{"compound": "Ba₂CoInO₅", "space_group": "P2₁, no. 4", "system": "temp. 300 K", "method": "r2SCAN+U", "phonon frequency below which 50% of the heat is carried for a grain size of 100 nm [cm⁻¹]": 58, "phonon frequency below which 90% of the heat is carried for a grain size of 100 nm [cm⁻¹]": 158}
{"compound": "CaYCuTe₃", "space_group": "P2₁/m, no. 11", "system": "temp. 300 K", "method": "r2SCAN+rVV10", "phonon frequency below which 50% of the heat is carried for a grain size of 100 nm [cm⁻¹]": 35, "phonon frequency below which 90% of the heat is carried for a grain size of 100 nm [cm⁻¹]": 127}
{"compound": "BiNiTaO₆", "space_group": "P4₂nm, no. 102", "system": "temp. 600 K", "method": "r2SCAN+U", "phonon frequency below which 50% of the heat is carried for a grain size of 100 nm [cm⁻¹]": 74, "phonon frequency below which 90% of the heat is carried for a grain size of 100 nm [cm⁻¹]": 257}
{"compound": "SnRuSbO6", "space_group": "P42nm", "system": "at 300 K", "method": "r2SCAN meta-GGA", "phonon frequency below which 50% of the heat is carried for a grain size of 100 nm [cm⁻¹]": 118, "phonon frequency below which 90% of the heat is carried for a grain size of 100 nm [cm⁻¹]": 249}